Q: What does r²SCAN+rVV10 give for one Cd atom on a free-standing graphene monolayer with a divacancy and 4 substitutional O at its rim (at the site where it adsorbs)?
A: The Bader charge of Cd is 0.05 e, the Hirshfeld moment of Cd is 0.00 μB, the net spin moment is 0 μB and the shortest Cd-O distance is 3.43 Å.

Task: estimate the r²SCAN (VASP) result for Cd_In at the (111) intrinsic stacking fault in InP (F-43m) (q = -1).
Answer: Bader charge of Cd (on the site nearest the fault plane) 0.6 e, shortest Cd-P distance (on the site nearest the fault plane) 2.566 Å, displacement of Cd off its site (on the site nearest the fault plane) 0.00 Å, Bader charge of Cd (far from the fault) 0.6 e, shortest Cd-P distance (far from the fault) 2.562 Å and displacement of Cd off its site (far from the fault) 0.02 Å